{"formula": "C₆H₁₂Te₂", "sg": "P1̄", "case": "lattice parameters set to C₆H₁₂Se₂ values", "xc": "HSE06+D3", "theoretical VBM–CBM gap [eV]": 1.71}
{"formula": "Ca₃Hg intermetallic", "sg": "Cmcm", "xc": "r²SCAN", "theoretical VBM–CBM gap [eV]": 0.00}
{"formula": "Sn5SSe4", "sg": "C2/m", "xc": "r²SCAN", "theoretical VBM–CBM gap [eV]": 0.00}
{"formula": "carbon dioxide", "sg": "Pbcn", "case": "at 1 GPa", "xc": "SCAN0", "theoretical VBM–CBM gap [eV]": 9.46}
{"formula": "SrScPt₂Ga₂ intermetallic", "sg": "P3̄m1", "xc": "vdW-DF2", "theoretical VBM–CBM gap [eV]": 0.00}
{"formula": "HfTa3Nb3C7", "sg": "R3m", "xc": "r²SCAN", "theoretical VBM–CBM gap [eV]": 0.00}
{"formula": "Al₄N₂AsSb", "sg": "Pmm2", "xc": "sX-LDA", "theoretical VBM–CBM gap [eV]": 0.00}
{"formula": "Ga₂BaB₂O₇", "sg": "Cmcm", "xc": "HSE", "theoretical VBM–CBM gap [eV]": 6.01}